DFT results

Task: estimate the PBEsol result for Sb substituting for Sn in SrSnS3 (space group R-3) (1 in 6).
Answer: substitution energy E_sub 1.0 eV

Task: estimate the SevenNet-0 (machine-learned potential) result for sulfur replacing nitrogen (site 2 of 4) in hafnium zirconium nitride (Hf3Zr5N8) (space group P-1) (1/16 substitution).
Answer: substitution energy E_sub 1.9 eV

Task: estimate the PET-MAD-S 1.6 (machine-learned potential) result for nitrogen replacing sulfur (site 2 of 2) in Pt3S2Se2Te2 (space group P3m1) (1/8 substitution) (remark: doubtful: it includes the strain energy of another functional's geometry).
Answer: substitution energy E_sub 3.7 eV

Task: estimate the PBEsol result for Te substituting for S (2-fold site) in CuPS3 (space group P42/mnm) (1 in 24).
Answer: substitution energy E_sub 0.8 eV

Q: What does r2SCAN give for Ni substituting for Al in AgAlSiS4 (space group I-4) (1 in 5)?
A: The substitution energy E_sub is 3.1 eV.

Q: What does SevenNet-l3i5 (machine-learned potential) give for Ge substituting for Bi in LaYBi2 (space group R-3m) (1 in 14)?
A: The substitution energy E_sub is 0.1 eV.

Task: estimate the SevenNet-0 (machine-learned potential) result for tantalum replacing zirconium (16-fold site) in intermetallic ZrCuAl2 (space group C2/m) (1/9 substitution).
Answer: substitution energy E_sub 0.6 eV

Q: What does r2SCAN give for nitrogen replacing oxygen (4-fold site) in iron copper oxide (FeCu3O6) (space group Cmmm) (1/18 substitution) (remark: not the ground state; doubtful)?
A: The substitution energy E_sub is 3.0 eV.

Q: What does r2SCAN+rVV10 give for As substituting for Te (site 1 of 2) in In4Te2SeS (space group R3m) (1 in 8)?
A: The substitution energy E_sub is 1.2 eV.

Q: What does LDA give for Tl substituting for In (2-fold site) in IrIn3 (space group P42/mnm) (1 in 24) (remark: doubtful: it includes the strain energy of another functional's geometry)?
A: The substitution energy E_sub is 0.5 eV.

Task: estimate the PET-OMAD-S (machine-learned potential) result for copper replacing gold in Mg2Y3Au2AgIn (space group Cm) (1/6 substitution).
Answer: substitution energy E_sub 1.5 eV

Task: estimate the HSE06 result for lead replacing germanium in Sc2GeSe4 (space group I41/amd) (1/4 substitution) (remark: doubtful: it includes the strain energy of another functional's geometry).
Answer: substitution energy E_sub -0.7 eV

Task: estimate the PBEsol result for molybdenum replacing niobium in hafnium niobium carbide (Hf4NbC4) (space group I4/m) (1/4 substitution).
Answer: substitution energy E_sub 0.8 eV

Task: estimate the HSE06 result for sulfur replacing chlorine (4-fold site) in potassium cadmium trichloride (space group Imma) (1/18 substitution).
Answer: substitution energy E_sub 2.8 eV

Task: estimate the PBEsol result for Zr substituting for Hf in HfGe2 (space group P3212) (1 in 9).
Answer: substitution energy E_sub -0.3 eV

Task: estimate the r2SCAN+rVV10 result for lead replacing gallium in Ga2Si2O7 (space group P21/c) (1/8 substitution).
Answer: substitution energy E_sub 3.6 eV

Task: estimate the PBEsol result for Au substituting for Ga (site 1 of 2) in hexagonal Ga2S3 (space group P61) (1 in 12).
Answer: substitution energy E_sub 2.8 eV

Q: What does HSE06 give for N substituting for C (next to 4 Si) in GeSi5C2 (space group P3m1) (1 in 8) (remark: doubtful: it includes the strain energy of another functional's geometry)?
A: The substitution energy E_sub is 0.2 eV.

Q: What does rVV10 give for gallium replacing platinum in platinum ditelluride (space group C2/m) (1/12 substitution)?
A: The substitution energy E_sub is 0.3 eV.

Q: What does PBEsol give for silicon replacing copper in stannite-type Cu2HgSnSe4 (1/8 substitution)?
A: The substitution energy E_sub is 1.7 eV.

Q: What does PBEsol give for Zn substituting for Al (next to 4 As) in InAl3As3Sb (space group Pm) (1 in 12)?
A: The substitution energy E_sub is 0.9 eV.

Q: What does mBEEF give for mercury replacing aluminum (3-fold site) in D011 nickel trialuminide (1/24 substitution) (remark: doubtful: it includes the strain energy of another functional's geometry)?
A: The substitution energy E_sub is 1.1 eV.

Q: What does HSE06 give for Ag substituting for Cu in SrCu4Sn (space group F-43m) (1 in 16) (remark: doubtful: it includes the strain energy of another functional's geometry)?
A: The substitution energy E_sub is 0.0 eV.

Q: What does MACE-MPA-0 (machine-learned potential) give for gold replacing nickel in intermetallic Co4NiAg3 (space group Pmm2) (1/4 substitution)?
A: The substitution energy E_sub is -0.1 eV.